DFT results

crystal	system	theory	remark	result
amorphous GeSe network	reaction Ge-Se + H2 → Ge-H + H-Se of one molecule with one Ge-Se bond, one bond picked for low TS energy, r = 2.53 Å, attacked Ge coordination: 2 Se + 1 Ge, leaving Se coordination: 2 Ge, angle at leaving atom: 99°	r²SCAN+rVV10	a learned potential made the glass	calculated gap of the cell at Γ (before the molecule comes) 1.00 eV; calculated gap of the cell at Γ (with the molecule beside it, before it reacts) 1.02 eV; calculated gap of the cell at Γ (in the product) 1.06 eV
polar orthorhombic (Pca21) Hf0.75Zr0.25O2 with Si on 6.25% of the cation sites	zero stress, single Hf23Zr7Si2O64 SQS, homogeneous polarization switching via the tetragonal phase	r²SCAN+rVV10	this method missed its lab check; the path passes a structure below both polar states; the tetragonal structure is distorted; real films switch at far lower fields	intrinsic coercive field from the path's steepest slope (forward) 35.7 MV/cm; intrinsic coercive field from the path's steepest slope (backward) 10.3 MV/cm